Calculated properties

* Ba3 Cd1 Ge4 Si1 in No. 8: PBEsol mean bond length at the Ba site for 6-fold coordination 3.390 Å